First-principles data

| formula | symmetry | case | theory | result | experiment |
|---|---|---|---|---|---|
| Mn4Co8Ga3Ge | R-3m | double counting: fixed, kelvin: 600 | r2SCAN+DMFT at 600 K with a fixed double counting, paramagnetic | DMFT bandgap Eg in the PM phase 0.0 eV; largest long-lived local moment along one axis in paramagnetic DMFT 3.32 μB; max. local √⟨m_z²⟩ (DMFT) 3.52 μB | - |
| (20-23)-oriented ScRu2 surface | P6_3/mmc, hexagonal | - | r2SCAN+rVV10 | γ_surf 2.69 J/m^2 | - |
| (010)-oriented Sc7Si2Te2 surface | Imm2, orthorhombic | - | DFT-r2SCAN | non-dissociative CH4 adsorption energy with the r2SCAN functional -0.17 eV | - |
| ZrGe7F32 | I-43m, cubic | - | optB86b-vdW | volume per atom 15.7 A^3/atom | - |
| LiCe3S6 | Cmc2_1, orthorhombic | - | r2SCAN+rVV10 | volume per atom 23.5 A^3/atom | - |
| CaAl2Si2-type BaMg2As2 | P-3m1 | - | r2SCAN+rVV10 | bulk modulus B0 51 GPa | - |
| Cu2Al2Te3Se | C2, monoclinic | - | DFT-r2SCAN | r2SCAN high-frequency relative permittivity 8.25 | - |
| Ge4Se9 | Pca2_1, orthorhombic | Al_Ge center | r2SCAN+rVV10, against HSE06's band edges | donor ionisation energy (EC − ED) 2.04 eV; acceptor charge transition level referenced to the VBM 0.49 eV; trap depth of the deepest defect level, relative to the nearest band edge 0.49 eV; photon energy ħω_max at the maximum of the defect emission band 1.36 eV; classical capture barrier 1.07 eV | - |
| La3Nb8O24 | C2/m | - | r2SCAN+rVV10 | G-modulus 77 GPa; tensile modulus 205 GPa | - |
| (101)-oriented TiSnS3 surface | Pnma, orthorhombic | - | r2SCAN+rVV10 | γ_surf 0.32 J/m^2 | - |
| Lu2Cu2Sn | P4/mbm, tetragonal | - | DFT-r2SCAN | formation energy from the elements -0.48 eV/atom | - |
| monoclinic zinc diarsenide | - | - | DFT-r2SCAN | calculated density 5.12 g cm⁻³; energy above the lowest-energy combination of other phases -91 meV atom⁻¹; cohesive energy per atom 2.63 eV/atom | density 5.08 g/cm³ |